DFT results

Compound & Space group & Method & Remark & Computed electronic band gap [eV] \\
\hline
AgTeS$_2$Br & P2$_1$/m, #11 & HSE06 & - & 0.1 \\
HfOS & P2$_1$3, #198 & HSE06 & - & 4.0 \\
CoCrSe$_4$ & C2/m, #12 & HSE06 & - & 0.0 \\
PrCd2 & P6/mmm & r²SCAN & 4f levels left out & 0.0 \\
Ce4CI2BrCl2 & C2/m & r2SCAN+U & - & 0.0 \\
ZrVO$_4$ & P2/c, #13 & HSE06 & - & 2.9 \\
AlSiO$_3$ & P-31m, #162 & GW (G₀W₀@r2SCAN) & - & 8.4 \\
PbSn$_2$GeTe$_4$ & P2/m, #10 & HSE06 & - & 0.3 \\
Tl$_3$Sc(BO$_3$)$_2$ & P-3m1, #164 & HSE06 & - & 3.4 \\
PtAu2F8 & P21/c & HSE06 & - & 2.1 \\
Ti$_6$CrGa$_2$ & P-62m, #189 & r²SCAN & - & 0.0 \\
FrCuZrS3 & Cmcm & HSE06 & - & 1.5 \\